DFT results

1. In-doped Si3Ge (P-4m2, 0.694% of Si sites substituted, 2.5×10²⁰ cm⁻³), ordered alloy, periodic array of neutral dopants, site beside 2 Si and 2 Ge, at the undoped r2SCAN lattice, site symmetry mm2, no spin-orbit coupling: LAK on r2SCAN geometries (remark: not checked against measurements; another form is close in energy, and other methods may prefer it) shift on doping of the fourth-lowest level into which the valence band edge splits 0.141 eV, spectral weight of the fourth-lowest level into which the valence band edge splits 34 %